DFT results

According to r²SCAN+rVV10, a surface Ga atom (bonded to 4 N, and to Al of the adsorbate; 1.1 Å below the adsorbate-free surface's top heavy atom) beside reacted AlCl3 (split into AlCl2 (on Ga and N) and Cl (on Ga)) on bare GaN(10-10) (coverage 1.01 per nm²) (remark: other products may be lower) has a shortest Ga–N bond length of 1.87 angstrom, a maximum bond distance r_max(Ga–N) of 1.96 angstrom and a bond length between surface Ga and adsorbate Al of 2.50 angstrom.